{"compound": "CsSrMnI₆ (cesium strontium manganese iodide)", "space_group": "P1", "method": "r2SCAN+U+rVV10", "distance to the next valence band of its spin [eV]": 0.25}
{"compound": "K2Li2NpTe4", "space_group": "C2/m", "method": "r2SCAN+rVV10", "distance to the next valence band of its spin [eV]": 0.07}
{"compound": "K2Sc2US6", "space_group": "C2/m", "method": "r2SCAN+rVV10", "distance to the next valence band of its spin [eV]": 0.00}
{"compound": "CsRbMoSeS₂", "space_group": "C2/m", "method": "r2SCAN+rVV10", "distance to the next valence band of its spin [eV]": 1.17}
{"compound": "Li3Cr2NpS6", "space_group": "C2/m", "method": "DFT-r2SCAN", "distance to the next valence band of its spin [eV]": 0.17}
{"compound": "K₂Mo(BO₃)₂", "space_group": "P-1", "method": "r2SCAN+U", "distance to the next valence band of its spin [eV]": 0.52}
{"compound": "Ba₄CaMn₂O₉ (barium calcium manganese oxide)", "space_group": "P321", "method": "r2SCAN+U", "distance to the next valence band of its spin [eV]": 0.01}
{"compound": "Ca₂MnP₂ (calcium manganese phosphide)", "space_group": "Ibam", "method": "DFT-r2SCAN", "distance to the next valence band of its spin [eV]": 0.07}
{"compound": "C₁₆H₂₀CuMo₆N₆O₂₂", "space_group": "P-1", "method": "r2SCAN+rVV10", "distance to the next valence band of its spin [eV]": 0.95, "distance to the valence top of the other spin [eV]": 0.63}
{"compound": "NH4WCl6", "space_group": "C2/c", "method": "r2SCAN+U+rVV10", "distance to the next valence band of its spin [eV]": 0.81}
{"compound": "C19H13CoNO5", "space_group": "C2/c", "method": "r2SCAN+rVV10", "distance to the next valence band of its spin [eV]": 0.11}
{"compound": "YMnF₇ (yttrium manganese fluoride)", "space_group": "P2₁/c", "method": "r2SCAN+U", "distance to the next valence band of its spin [eV]": 0.00}